Calculated properties

According to HISS, an undercoordinated Si atom with three O neighbours near the interface in model 2 of SiO2 on Si(001) (2.6 Å into the amorphous SiO2 from interface 1, total charge 0, reaction: Si-H + H2S → Si-SH + H2) (remark: one path at one site in one model; not checked against measurements) has a relative energy of the initial configuration (zero: neutral passivated defect alone + gaseous H2S) of 0.15 eV and a final-state energy relative to the isolated neutral passivated site and gas-phase H2S of 0.34 eV.